{"formula": "Ru₃Ti", "sg": "No. 44", "xc": "PET-OMat-S (machine-learned potential)", "arithmetic mean of the Voigt and Reuss shear moduli [GPa]": 52.81, "Young's modulus E in the Hill approximation [GPa]": 146.6, "Poisson's ratio from the Hill-averaged bulk and shear moduli": 0.388, "isotropic aggregate VP [km/s]": 5.315, "polycrystalline transverse sound velocity [km/s]": 2.272, "Debye temperature derived from elastic moduli [K]": 315.3}
{"formula": "As₇B₃Ga₄", "sg": "No. 160", "case": "biaxially strained by +2% in the (0001) plane", "xc": "HSE06 hybrid DFT", "out-of-plane strain ε⊥ for the (0001) orientation [%]": -0.695}
{"formula": "Ir₆MnTi", "sg": "No. 187", "xc": "WC", "magnetization M [μB/atom]": 0.15}
{"formula": "GeNi₂O₄", "sg": "No. 227", "case": "under 2.5 GPa", "xc": "HSE06 hybrid DFT", "computed band-gap energy [eV]": 3.95}
{"formula": "Te₄TiZr", "sg": "No. 10", "case": "biaxially strained by +1.2% in the (100) plane", "xc": "rev-vdW-DF2", "remark": "doubtful: the average over energy may be far from the value at the Fermi level itself, and can even change the other way", "D(E) averaged from about 0.2 eV below to about 0.2 eV above EF [states/eV per atom]": 0.372}
{"formula": "AlPt₃", "sg": "No. 221", "case": "biaxially strained by -0.8% in the (110) plane", "xc": "DFT (PBEsol)", "volume per atom [Å^3/atom]": 14.4}
{"formula": "HgSe₂Zn", "sg": "No. 8", "case": "uniaxial strain ∥ [112̄0]: -1.5%", "xc": "BEEF-vdW", "energy relative to the unstrained structure [meV atom⁻¹]": 0.901, "stress along the uniaxial loading direction (positive for tension) [GPa]": -0.658}
{"formula": "RuPt4Ni3", "sg": "I4/mmm", "xc": "r2SCAN meta-GGA", "magnetization M [μB/atom]": 0.64}
{"formula": "C₅FeSe₅", "sg": "No. 15", "xc": "r2SCAN+rVV10", "conduction-band effective mass [m₀]": 3.17}
{"formula": "MnV₂", "sg": "No. 164", "xc": "r2SCAN meta-GGA", "volume per atom [Å^3/atom]": 12.1}
{"formula": "B₂Ga₅P₄Sb₃", "sg": "No. 160", "xc": "HSE06 hybrid DFT", "computed lowest direct band-gap energy E_dir [eV]": 0.354}
{"formula": "Hf2NbSe6", "sg": "C2/m", "xc": "TM", "D(E) averaged from about 0.2 eV below to about 0.2 eV above EF [states/eV per atom]": 0.370}
{"formula": "S₂Se₂Te₂Zr₃", "sg": "No. 164", "case": "P3̄m1-type order, 0% pairs of dissimilar atoms", "xc": "HSE06+D3(BJ)", "remark": "doubtful: it includes the strain energy of another functional's geometry", "E − E(P3m1 order, 33% unlike pairs) [meV atom⁻¹]": -4.842}
{"formula": "YO3", "sg": "Cmcm", "xc": "r2SCAN meta-GGA", "volume per atom [Å^3/atom]": 11.4}
{"formula": "GaAsO4", "sg": "P21/c", "case": "on the lattice of ScAsO4", "xc": "HSE06 hybrid DFT", "computed band-gap energy [eV]": 1.80}
{"formula": "V2GaB", "sg": "P63/mmc", "case": "on the lattice of V2GaC", "xc": "DFT-LDA", "D(E) averaged from about 0.2 eV below to about 0.2 eV above EF [states/eV per atom]": 0.331}